First-principles data

Within r2SCAN-D4//ωB97X-D3(BJ), the gas-phase dissociative electron attachment e⁻ + HfCl4(OMe2) → HfCl3(OMe2) + Cl⁻ (remark: not checked against measurements) is found to have a thermochemical threshold energy at 0 K of 1.54 eV.